Calculated properties

[optB88-vdW on rev-vdW-DF2 geometries] bare ZrN(100), ordered monolayer of the carboxylic acid C19H38O2 (R-COOH → RCOO* + ½ H2, R = octadecyl) (remark: not checked against measurements; a small difference, which magnifies errors): ΔE per added molecule (3.18 → 3.82 molecules/nm², ΔE < 0 favorable) = -5.8 eV, ΔE per added molecule (3.82 → 4.77 molecules/nm², ΔE < 0 favorable) = -4.9 eV
[r2SCAN with semicore states] amorphous ternary oxide containing indium and gallium in a mole ratio of 2 to 1, In atom (bonded to 6 O at 2.07 to 2.30 Å), defect-free, quenched sample 6 (remark: such values missed their lab check, which had only other elements; a learned potential made the glass): ¹¹⁵In nuclear quadrupole coupling constant (C_Q) = -253 MHz
[LAK on r2SCAN geometries] amorphous In-Ga-Zn oxide (In:Ga:Zn = 1:4:1), In atom (with a share of the trapped electrons; neighbours O at 2.03, 2.13 and 2.16 Å; nearest metal Ga at 2.59 Å; 4.21 Å from the defect) at interstitial H (charge -1; as a hydroxyl; nearest metals Ga at 2.5 Å, Zn at 2.5 Å, Ga at 2.5 Å, Ga at 2.5 Å and Ga at 2.7 Å) (remark: such values missed their lab check, which had only other elements; a learned potential made the glass; metals trap two of the electrons, and in HSE06 such forms are almost never as stable as charge +1; includes a lasting rearrangement of the glass; the sign means little, as η is near 1): ¹¹⁵In nuclear quadrupole coupling constant (C_Q) = 393 MHz, quadrupolar asymmetry parameter η_Q = 0.97
[PBE0-D3(BJ) on r2SCAN+rVV10 geometries] ZrO2 with an amorphous structure, reaction Zr-O + CH3OH → Zr-OCH3 + H-O of one molecule with one Zr-O bond, at one 2.38 Å bond picked as typical, with the attacked Zr bonded to 6 O, and the leaving O to 4 Zr at angles of 86°, 92° and 92° to the bond (remark: a learned potential made the glass): computed E_g (Γ point, unreacted cell without the molecule) = 5.95 eV
[DFT (PBEsol)] O diffusion along the Σ9 (221)[1-10] symmetric tilt grain boundary in bcc Mo (remark: the same calculation in r2SCAN missed its lab check): energy penalty for substitutional occupancy by O relative to its most stable state there = 0.44 eV, ΔE(O_i) relative to the most stable O state there = 0.00 eV
[HSE06 hybrid DFT] Si2CN4 (silicon carbodiimide nitride) [Aea2, No. 41], Re_{Si} defect, with the pure elements as reservoirs (remark: a hybrid suits this metal reservoir poorly; not checked against measurements): defect formation energy ΔH_D,q (q = -3, E_F = E_V) = 18.81 eV
[r2SCAN meta-GGA] InGaZnO4 (IGZO) [P2/m, No. 10], Si_{Ga}–Zn_{Ga} complex, with its cations ordered, net spin 1 μB at charge +1 and 0 μB at charge 0 (remark: one charge would lose its carrier to a band; this method missed its lab check): trap level E_t − E_v (0/+1) = -0.07 eV, trap depth E_c − E_t (0/+1) = 1.86 eV
[r2SCAN+rVV10] free-standing HfO2 slab (parent phase: monoclinic P21/c, orientation: (-111), cation layers: 6), 2×1 cell, bare, doped with 2 Y for Hf and 1 O vacancy per 87 Å² cell, dopants in the second cation layer (remark: this method missed its lab check; includes a move of the O vacancy to the surface): ΔE_seg of Y from the middle of the slab (favorable if < 0) = -0.313 eV per Y
[r2SCAN+rVV10] amorphous La2O3, reaction La-O + HCl → La-Cl + H-O of one molecule with one La-O bond, at one 2.33 Å bond picked for a low transition state, with the attacked La bonded to 5 O, and the leaving O to 3 La at angles of 104° and 141° to the bond, before the molecule comes (remark: a learned potential made the glass): net atomic charge on the attacked La (Bader) = 2.06 e, net Bader charge on the departing O = -1.37 e
[r2SCAN meta-GGA] amorphous ternary oxide containing indium and zinc in a mole ratio of 1 to 1, O atom (neighbours Zn at 1.98 Å (which has 4 O), Zn at 1.98 Å (3 O), Zn at 2.08 Å (6 O), In at 2.23 Å (6 O); 2.5 Å from the defect) at an O vacancy holding one H (charge -1; as H on metal; the missing O was bonded to 1 In and 3 Zn; nearest metals Zn at 2.2 Å, Zn at 2.2 Å, Zn at 2.2 Å, In at 2.3 Å and Zn at 2.7 Å) (remark: not checked against measurements; a learned potential made the glass; it may ionize in a larger cell; metals trap two of the electrons, and in HSE06 such forms are almost never as stable as charge +1; without the cell's charged background, about 0.2 eV higher per unit of positive charge; with the core hole its sign may differ): initial-state contribution to the O 1s binding energy shift from the average over O atoms in the defect-free film = 0.06 eV, initial-state chemical shift of the O 1s XPS binding energy from the same atom's defect-free value = 0.40 eV
[transition-state theory with Eckart tunneling on CCSD(T)//ωB97X-D3(BJ)] the gas-phase oxidative addition IrCp + H2O → IrHCp(OH) (remark: the same calculation in ωB97M-V missed its lab check on rates; needs a change of spin, so may be far slower; another path, which needs no crossing of spins, may set the rate; overstated, as the saddle lies below the reactants; may be far slower at low pressure; strong spin-orbit coupling is left out; its basis overbinds saddles with such heavy atoms, so the barrier is probably too low): log10 k_HPL (singlet pathway, T = 100 °C, k in cm³/molecule/s) = -9.3, log10 k_HPL (singlet pathway, T = 200 °C, k in cm³/molecule/s) = -9.2, log10 k_HPL (singlet pathway, T = 300 °C, k in cm³/molecule/s) = -9.2, log10 k_HPL (singlet pathway, T = 400 °C, k in cm³/molecule/s) = -9.3
[HSE06 on r2SCAN geometries] amorphous 2:1:3 indium-gallium-zinc oxide, Zn atom (bonded to 4 O; 2.67 Å from the defect) at an O vacancy holding two H (charge 0; as two H on metals; the missing O was bonded to 3 In and 1 Zn; nearest metals In at 2.0 Å, Zn at 2.3 Å, In at 2.5 Å, In at 2.5 Å and Zn at 2.6 Å) (remark: such values missed their lab check; a learned potential made the glass; the sign means little, as η is near 1): zinc-67 quadrupolar coupling C_Q = 26.7 MHz